Computed values

At the r2SCAN meta-GGA level, Al3Ga6Ag in No. 36 shows an avg. Bader vol. (Ag) of 22.7 Å^3, an avg. Bader vol. (Ga) of 21.0 Å^3 and an avg. Bader vol. (Al) of 13.2 Å^3. At the r2SCAN meta-GGA level, ZnPd4 in No. 43 shows a density of electronic states at ε_F of 1.03 per eV per atom. At the r2SCAN meta-GGA level, Cu2C5NH4SCl in No. 7 shows a C46 of -4.8 GPa. At the r2SCAN shifted to the HSE06 gap level, Rb3NaRu2O8 in P-3m1 shows a static index of refraction (electronic only) of 1.89, a clamped-ion dielectric permittivity ε(∞) of 3.56, a refractive index at 589 nm of 1.97, a birefringence in the long-wavelength limit of 0.067, a birefringence Δn at 589 nm of 0.067 and a direct absorption onset at α = 1 μm⁻¹ of 2.63 eV.